First-principles data

the gas-phase ligand exchange NbCl5 + GeH4 → NbHCl4 + GeH3Cl by ωB97M-V//ωB97X-D3(BJ) (remark: not checked against measurements) => activation enthalpy at 298 K (from separated reactants, singlet path) 83.4 kJ/mol
wurtzite-structure AlN containing 16.7 at.% magnesium and 16.7 at.% silicon relative to total cations, (0001) film, -2% biaxial strain, Al32Mg8Si8N48 SQS cell, homogeneous polarization switching via the h-BN-like structure by r2SCAN+rVV10 => mean travel of the anions relative to the cations 1.246 Å, effective charge of an anion over its travel -2.94 e
breaking of the Ti-O bond by aqueous F⁻ in titanium silicate modeled as the cluster Ti(OSiH3)2(OH)-OSiH3, 3 additional explicit water molecules, 1 M etchant, pathway in which the metal first binds the incoming group by r2SCAN-D4/SMD//B3LYP-D4 (remark: this method missed its lab check; includes the metal's uptake of water; the metal may hold too few waters; forms with a further bridge, which can be much lower, were left out) => Gibbs energy of the reactant complex relative to the separated reactants (25 °C) 8.5 kJ/mol, Gibbs energy of the first transition state relative to the separated reactants (Ti-F forms, 25 °C) 19.7 kJ/mol, Gibbs energy of the first intermediate relative to the separated reactants (with the bond whole and a new group other than water on the metal, 25 °C) -15.8 kJ/mol, Gibbs energy of the second transition state relative to the separated reactants (H transfer, 25 °C) 18.1 kJ/mol, Gibbs energy of the second intermediate relative to the separated reactants (with the bond whole and a new group other than water on the metal, 25 °C) 12.7 kJ/mol, Gibbs energy of the product complex relative to the separated reactants (25 °C) 5.0 kJ/mol
bare α-Al2O3(0001), ordered monolayer of the carboxylic acid C8H8O2 (R-COOH → RCOO* + H*, R = benzyl, H* on a surface anion), 3.41 molecules per nm², 2 per cell by BEEF-vdW on rev-vdW-DF2 geometries (remark: not checked against measurements) => reaction energy per molecule (from the uncoated surface and the gas, negative if favourable) -2.30 eV
a 4-atom Nb cluster on Mo(110), lowest heaped or upright form by r2SCAN+rVV10 => shortest Nb-Nb distance within the cluster 2.41 Å, shortest distance to a surface Mo atom 2.62 Å, net Bader charge on the cluster 0.85 e, net Hirshfeld spin moment on the cluster 0.0 μB, adhesion energy against the free cluster frozen in this shape (positive if bound) 13.15 eV
bilayer of GaSe-type In2SeTe (Se-In-In-Te from the bottom) midway between AbbA BccB and AbbA CaaC stacking, stacking order: bottom → top, anions: uppercase by HSE06-D3(BJ) on r2SCAN+rVV10 geometries (remark: not checked against measurements; sensitive to the layer spacing, which this method didn't relax) => energy relative to AbbA BccB stacking 36.72 meV per unit cell
4H-SiC in P63mc, interstitial Rh, 4H polytype, charge +3, atom: Rh with 6 C at 2.16 to 2.20 Å and 6 Si at 2.18 to 2.67 Å, part of the defect by PBEsol ΔSCF on r2SCAN geometries (remark: such values missed their lab check, which had only other elements; less sure, as charge may have moved towards the hole) => core-level Rh 3d binding-energy shift (relative to interstitial Rh at charge -1) 3.86 eV
an N vacancy with added 2 H near the interface of Al2O3 on GaN(0001), 1.5 Å into the GaN from interface 1, the Ga face, (0001), of GaN against Al2O3 by r²SCAN (remark: one site in one model; the defect moves or rebonds away from this site; includes a wider rearrangement of the stack; the passivant doesn't stay bonded at the defect; its depth differs with its charge; not checked against measurements) => passivation reaction energy (negative if exothermic) exchanging atoms with H2 molecules (Fermi level at mid-gap of GaN) 0.94 eV